Simulation summary

1. trivalent Ge center back-bonded to two Ge atoms and one O atom near the Ge(001)/HfO2 interface, 0.4 Å into the Ge from interface 2, the lower (001) face of Ge against HfO2, total charge +1, reaction: Ge-H + H on an anion → bare Ge + H2: DFT-r2SCAN (remark: one path at one site in one model; the end is hardly a minimum; the end differs between HSE06 and r2SCAN; not checked against measurements) energy of the final state relative to the neutral dangling bond alone, H2 in the gas and a hole at the valence edge of Ge 1.21 eV